Calculated properties

When SrSe (Fm-3m) is measured, the formation enthalpy is -385.8 kJ/mol (298 K). PBE+D3 predicts that rock-salt SrSe [Fm-3m] has an E<sub>form</sub> of -2.1 eV per atom.